{"compound": "TiCu3", "space_group": "Pmmn", "method": "r2SCAN meta-GGA", "avg. E_bind of interstitial H [eV/atom]": -0.12, "volumetric swelling on hydrogen uptake [%]": 10.7, "moles of H atoms taken up per mole of host formula units": 2, "energy above competing phases after full H insertion [meV/atom]": 246, "average binding energy of inserted H [eV]": -0.12}
{"compound": "CdNi4Pu", "space_group": "F-43m", "system": "element: H", "method": "r2SCAN meta-GGA", "avg. E_bind of interstitial H [eV/atom]": 0.10, "volumetric swelling on hydrogen uptake [%]": 5.0, "moles of H atoms taken up per mole of host formula units": 1, "energy above competing phases after full H insertion [meV/atom]": 43, "volume expansion per absorbed hydrogen atom [Å³]": 4.3}
{"compound": "C15 Laves phase Pd2Ba", "system": "element: H", "method": "r2SCAN meta-GGA", "avg. E_bind of interstitial H [eV/atom]": 0.19, "volumetric swelling on hydrogen uptake [%]": 6.0, "energy above competing phases after full H insertion [meV/atom]": 17, "volume expansion per absorbed hydrogen atom [Å³]": 7.7, "average binding energy of inserted H [eV]": 0.19}
{"compound": "AgCu4Gd", "space_group": "F-43m", "method": "r2SCAN meta-GGA", "avg. E_bind of interstitial H [eV/atom]": -0.06, "volumetric swelling on hydrogen uptake [%]": 7.5, "moles of H atoms taken up per mole of host formula units": 2, "energy above competing phases after full H insertion [meV/atom]": 147, "average binding energy of inserted H [eV]": -0.06}
{"compound": "orthorhombic distrontium silicide", "space_group": "Pnma", "system": "element: H", "method": "r2SCAN meta-GGA", "avg. E_bind of interstitial H [eV/atom]": 0.19, "volumetric swelling on hydrogen uptake [%]": -1.6, "moles of H atoms taken up per mole of host formula units": 1, "energy above competing phases after full H insertion [meV/atom]": 164, "absolute value of the volume change per inserted hydrogen atom [Å³]": 1.6}
{"compound": "B2 ZnY", "space_group": "Pm-3m", "system": "element: H", "method": "r2SCAN meta-GGA", "avg. E_bind of interstitial H [eV/atom]": 0.42, "volumetric swelling on hydrogen uptake [%]": 25.1, "moles of H atoms taken up per mole of host formula units": 3, "energy above competing phases after full H insertion [meV/atom]": 166}
{"compound": "Zn3HgRh2U3", "space_group": "P-62m", "system": "element: H", "method": "r2SCAN meta-GGA", "avg. E_bind of interstitial H [eV/atom]": 0.11, "volumetric swelling on hydrogen uptake [%]": 5.1, "moles of H atoms taken up per mole of host formula units": 2, "energy above competing phases after full H insertion [meV/atom]": 100, "volume expansion per absorbed hydrogen atom [Å³]": 4.6}
{"compound": "Cu2Ba", "space_group": "P6/mmm", "system": "element: H", "method": "r2SCAN meta-GGA", "avg. E_bind of interstitial H [eV/atom]": 0.53, "volumetric swelling on hydrogen uptake [%]": 25.9, "moles of H atoms taken up per mole of host formula units": 4, "energy above competing phases after full H insertion [meV/atom]": 9}
{"compound": "Cd3Au2RhHo3", "space_group": "P-62m", "system": "element: H", "method": "r2SCAN meta-GGA", "remark": "4f levels left out", "avg. E_bind of interstitial H [eV/atom]": 0.24, "volumetric swelling on hydrogen uptake [%]": 3.2, "moles of H atoms taken up per mole of host formula units": 2, "energy above competing phases after full H insertion [meV/atom]": 66, "absolute value of the volume change per inserted hydrogen atom [Å³]": 3.2}
{"compound": "Ga2CuMg3Ho3", "space_group": "P-62m", "system": "element: H", "method": "r2SCAN meta-GGA", "remark": "4f levels left out", "avg. E_bind of interstitial H [eV/atom]": 0.47, "volumetric swelling on hydrogen uptake [%]": -0.2, "moles of H atoms taken up per mole of host formula units": 1, "energy above competing phases after full H insertion [meV/atom]": 33, "absolute value of the volume change per inserted hydrogen atom [Å³]": 0.4}